Simulation summary

Rb2IrCl2Br4 [I4/mmm] was studied in DFT-r2SCAN, where its density equals 4.586 g/cm3, its average nearest-neighbor distance equals 2.694 Å, its a-axis lattice constant equals 7.282 Å, its lattice parameter c equals 10.29 Å and its mean bond length between the Rb site and its 12 nearest neighbours equals 3.643 Å.
Au₃Ca₂Ga₄Ni [P-4m2, No. 115] (+2.4% biaxial strain in the (100) plane) was studied in DFT-r2SCAN, where its mean density of states in a window of roughly ±0.2 eV centred on E_F equals 0.456 states/eV per atom and its mean in-plane stress σ_∥ (positive = tensile) equals 2.862 GPa.